Calculations on Ba5Pd6 (space group Cmmm) with r2SCAN yield an ω_p of 1.66 eV, a v_F,rms of 4.30 ×10⁵ m/s, a ρ_0λ product of 82.8 ×10⁻¹⁶ Ω m², a minimum plasma frequency of 1.25 eV, a largest principal plasma frequency of 2.22 eV and a product of resistivity and electron mean free path along the most favourable axis of 50.5 ×10⁻¹⁶ Ω m². With r2SCAN+rVV10, we obtain for SnLiRbO2 (space group C2/m, monoclinic) a volume per atom of 18.3 Å3/atom. With r2SCAN+rVV10 shifted to the HSE06 gap, we obtain for Cd2ZnTe3 (space group Cc) a RI at 589 nm (15° from the c axis) of 3.04, a principal refractive index at 589 nm (34° from a) of 3.05 and a n (E ∥ b, λ = 589 nm) of 3.05. With HSE06, we obtain for KMnF4·H2O (space group C2/c, monoclinic) a theoretical energy gap of 3.74 eV.